crystal, space group, case, theory, remark, e²qQ/h of ⁷³Ge [MHz], spin-up minus spin-down electron count in the atom's Voronoi cell [electrons]
α-quartz GeO2, P3121, "vacancy of O, charge +1, spin 1/2, about C1 symmetry, nucleus: Ge with 3 O at 1.76 to 1.77 Å, with the most spin", PBEsol on HSE06 geometries, this charge is never the stable one, -8.28, 0.558